Q: What does r2SCAN+rVV10 give for MgMoTeO6 [P21212]?
A: The layer electron affinity is 4.75 eV, the layer thickness between outermost nuclei is 7.55 Å, the layer spacing in the crystal is 8.82 Å and the shortest contact between layers is 2.83 Å.

Q: What does HSE06 hybrid DFT give for a Si-on-C antisite in β-carborundum?
A: The emission width at 300 K (electron capture at charge +1) is 0.46 eV.

Task: estimate the r2SCAN meta-GGA result for MoSb4V4 (110) [I4/m] (terminated by Sb over V).
Answer: work function 4.47 eV

Task: estimate the r2SCAN meta-GGA result for a self-trapped electron in BaCa(CO3)2 [P21/m].
Answer: trapping energy 1.86 eV, level below conduction band 4.46 eV, distortion energy 2.60 eV and hopping barrier 1.05 eV

Q: What does r2SCAN+rVV10 with HSE06 band edges give for Se vacancy in MgCd3Se4 [P-43m]?
A: The transition level above valence band (+2/0) is 1.10 eV and the transition level below conduction band (+2/0) is 0.93 eV.

Task: estimate the HSE06 hybrid DFT result for Al4B6O15 (11-20) [R3] (terminated by O over Al, from the bulk band edges).
Answer: electron affinity 1.33 eV

Q: What does r2SCAN meta-GGA give for a (010) slab of NaSrBO3 (sodium strontium orthoborate) [P21/c] (terminated by Na over O)?
A: The surface energy is 0.74 J/m2.

Q: What does r2SCAN with HSE06 band edges give for N substituting for O in Cu2MoO4 [Fddd]?
A: The unpaired electrons (charge 0) is 1 and the unpaired electrons (charge -1) is 0.00.

Q: What does r2SCAN+rVV10 give for In2Te (10-10) [P-3m1] (terminated by In over Te)?
A: The outer atoms move out from slab middle (In) is -0.06 Å.

Task: estimate the r2SCAN meta-GGA result for a random solid solution of Sr0.267Y0.733Ge [Cmcm].
Answer: formation energy -0.85 eV/atom

Q: What does DD-RSH-CAM give for S substituting for Cl in CdCl8Na6 [Fm-3m] (site 24e at 0.24 0 0) (remark: further charges may be stable)?
A: The transition level above valence band (0/-1) is 4.08 eV and the transition level below conduction band (0/-1) is 4.02 eV.

Task: estimate the r2SCAN with HSE06 band edges result for Mg substituting for Cu in Cu6S8Se4Sn3Zn3 [Cm] (site 4b at 0.34 0.24 0.67, in the growth that favours it most).
Answer: formation energy with Fermi level at valence band top (charge +1) 0.08 eV and formation energy with Fermi level at valence band top (charge 0) 1.00 eV